| formula | case | functional | remark | indium-115 quadrupolar coupling C_Q [MHz] |
|---|---|---|---|---|
| amorphous InGaZnO4 (cooled at 270 K/ps) | In atom (bonded to 6 O; 3.94 Å from the defect) at an O vacancy (charge +2; the missing O was bonded to 2 Ga and 1 Zn; nearest metals Ga at 2.1 Å, Ga at 2.7 Å, Zn at 2.7 Å, Ga at 3.4 Å and Zn at 3.9 Å) | HSE06 on r2SCAN geometries | such values missed their lab check, which had only other elements; a learned potential made the glass | 256 |